{"formula": "NbRuRhPt", "sg": "Pmmm", "xc": "HSE", "electronic density of states near the Fermi level (within about 0.2 eV) [states/eV per atom]": 0.323, "avg. Fermi velocity v_F [10⁵ m/s]": 6.973}
{"formula": "HfTi2AlB", "sg": "P4/mmm", "case": "on the lattice of HfTi2InB", "xc": "HSE", "electronic density of states near the Fermi level (within about 0.2 eV) [states/eV per atom]": 0.438}
{"formula": "ScZrInGa", "sg": "P4mm", "xc": "HSE", "electronic density of states near the Fermi level (within about 0.2 eV) [states/eV per atom]": 0.660}
{"formula": "Hf3S2SeTe3", "sg": "R3", "case": "-2% biaxial strain in the (0001) plane", "xc": "HSE06+D3(BJ)", "electronic density of states near the Fermi level (within about 0.2 eV) [states/eV per atom]": 0.127, "strain energy [meV/atom]": 7.852, "half-trace of the in-plane stress tensor (compression negative) [GPa]": -2.471}
{"formula": "CdTi5", "sg": "P-6m2", "case": "at 10 GPa", "xc": "HSE", "electronic density of states near the Fermi level (within about 0.2 eV) [states/eV per atom]": 0.444}
{"formula": "ZrPd2", "sg": "I4/mmm", "case": "on the lattice of TiPd2", "xc": "r²SCAN+D3(BJ)-ATM", "electronic density of states near the Fermi level (within about 0.2 eV) [states/eV per atom]": 0.541}
{"formula": "TaMoW3", "sg": "I4mm", "xc": "r²SCAN+rVV10", "electronic density of states near the Fermi level (within about 0.2 eV) [states/eV per atom]": 0.308}
{"formula": "Au4Al3", "sg": "I4/mmm", "xc": "GGA-PBEsol", "electronic density of states near the Fermi level (within about 0.2 eV) [states/eV per atom]": 0.153, "Voigt–Reuss–Hill shear modulus [GPa]": 38.82, "Hill-averaged Young's modulus [GPa]": 106.3, "elastic stiffness constant C11 [GPa]": 150.9, "elastic stiffness constant C12 [GPa]": 122.8, "elastic stiffness constant C13 [GPa]": 110.0}
{"formula": "Co3PtMn4", "sg": "Im-3m", "xc": "r²SCAN", "electronic density of states near the Fermi level (within about 0.2 eV) [states/eV per atom]": 0.689, "spin polarization P close to the Fermi level [%]": 73.09, "largest single-site spin moment (m_max) [μB]": 3.356}
{"formula": "MnGaO3", "sg": "P63/mmc", "xc": "GGA-PBEsol", "electronic density of states near the Fermi level (within about 0.2 eV) [states/eV per atom]": 0.252, "spin polarization P close to the Fermi level [%]": 100, "largest single-site spin moment (m_max) [μB]": 3.580}
{"formula": "BaMgAl3", "sg": "I-4m2", "case": "+2% uniaxial strain along [100]", "xc": "LAK", "electronic density of states near the Fermi level (within about 0.2 eV) [states/eV per atom]": 0.345, "strain energy [meV/atom]": 2.442, "σ_uniaxial (tensile > 0) [GPa]": 1.567}
{"formula": "CuCo5", "sg": "P-62m", "xc": "r²SCAN+SOC", "electronic density of states near the Fermi level (within about 0.2 eV) [states/eV per atom]": 0.637, "largest single-site spin moment (m_max) [μB]": 1.813, "largest absolute orbital contribution to an atom's magnetic moment [μB]": 0.078}
{"formula": "AuGeAs2", "sg": "C2/m", "case": "at 5 GPa", "xc": "HISS+SOC", "electronic density of states near the Fermi level (within about 0.2 eV) [states/eV per atom]": 0.226, "avg. Fermi velocity v_F [10⁵ m/s]": 11.30}
{"formula": "ordered LaAl0.25Ga0.75", "sg": "Cm", "case": "+1% biaxial strain in the (001) plane", "xc": "r²SCAN", "electronic density of states near the Fermi level (within about 0.2 eV) [states/eV per atom]": 0.829, "strain energy [meV/atom]": 1.513, "half-trace of the in-plane stress tensor (compression negative) [GPa]": 0.809}
{"formula": "Ba2Au3Pb", "sg": "Pmm2", "case": "on the lattice of Ba2Au3Ge", "xc": "r²SCAN", "electronic density of states near the Fermi level (within about 0.2 eV) [states/eV per atom]": 0.577}
{"formula": "Zr2S", "sg": "P63/mmc", "xc": "r²SCAN-L", "electronic density of states near the Fermi level (within about 0.2 eV) [states/eV per atom]": 0.424}
{"formula": "AgAlSn", "sg": "F-43m", "xc": "HSE", "electronic density of states near the Fermi level (within about 0.2 eV) [states/eV per atom]": 0.276, "avg. Fermi velocity v_F [10⁵ m/s]": 12.92, "Voigt–Reuss–Hill shear modulus [GPa]": 12.65, "Hill-averaged Young's modulus [GPa]": 35.73, "elastic stiffness constant C11 [GPa]": 77.01, "elastic stiffness constant C12 [GPa]": 63.07}
{"formula": "rock-salt ScSe", "xc": "HSE", "electronic density of states near the Fermi level (within about 0.2 eV) [states/eV per atom]": 0.501, "avg. Fermi velocity v_F [10⁵ m/s]": 8.070}
{"formula": "In4Sn", "sg": "C2/m", "case": "+1.5% biaxial strain in the (001) plane, other dimensions held", "xc": "r²SCAN", "electronic density of states near the Fermi level (within about 0.2 eV) [states/eV per atom]": 0.435, "strain energy [meV/atom]": 3.629, "half-trace of the in-plane stress tensor (compression negative) [GPa]": 1.389}
{"formula": "CaF2-type CoSi2", "case": "-3% uniaxial strain along [111]", "xc": "HSE", "electronic density of states near the Fermi level (within about 0.2 eV) [states/eV per atom]": 0.262, "avg. Fermi velocity v_F [10⁵ m/s]": 9.552, "strain energy [meV/atom]": 9.692, "σ_uniaxial (tensile > 0) [GPa]": -8.443}
{"formula": "MgCuO2", "sg": "Cmme", "case": "+3% uniaxial strain along [010], other dimensions held", "xc": "rev-vdW-DF2", "electronic density of states near the Fermi level (within about 0.2 eV) [states/eV per atom]": 0.257}
{"formula": "Sc3As2", "sg": "R-3m", "xc": "r²SCAN", "electronic density of states near the Fermi level (within about 0.2 eV) [states/eV per atom]": 0.809}
{"formula": "Ta2NbPd", "sg": "P4/mmm", "xc": "HSE", "electronic density of states near the Fermi level (within about 0.2 eV) [states/eV per atom]": 0.729, "avg. Fermi velocity v_F [10⁵ m/s]": 4.444}
{"formula": "Ta2W4Nb", "sg": "R-3m", "xc": "optPBE-vdW", "electronic density of states near the Fermi level (within about 0.2 eV) [states/eV per atom]": 0.573}